Q: What does r²SCAN give for Al2TeO6 [P321]?
A: The elastic constant (C11) is 409 GPa, the elastic constant (C12) is 140 GPa, the elastic constant (C13) is 127 GPa, the elastic constant (C33) is 315 GPa, the elastic constant (C44) is 137 GPa and the elastic constant (C14) is 7.5 GPa.

Task: estimate the r²SCAN result for Y3O4Cl [Cmcm].
Answer: electrons per atom (filled shells, Y 4d) 1.2, band centre from the valence band top (filled shells, Y 4d) -2.02 eV, electrons per atom (filled shells, O 2p) 4.9, band centre from the valence band top (filled shells, O 2p) -1.43 eV, electrons per atom (filled shells, Cl 3p) 5.5 and band centre from the valence band top (filled shells, Cl 3p) -2.22 eV